Sr3V2H2O5 (Immm) by r²SCAN => electron density of states mass 2.1 m_e, effective density of conduction states at 300 K 7.4e+19 per cm³, distance to the next conduction band of its spin 0.60 eV, hole mass 3.7 m_e, hole density of states mass 11 m_e, effective density of valence states at 300 K 8.9e+20 per cm³
AlIrO4 (Cmmm) by r²SCAN => plasma frequency 0.40 eV, rms Fermi velocity 1.69 ×10⁵ m/s, resistivity times mean free path 530 ×10⁻¹⁶ Ω m², lowest plasma frequency 0.29 eV, highest plasma frequency 0.56 eV, resistivity times mean free path along best axis 286 ×10⁻¹⁶ Ω m²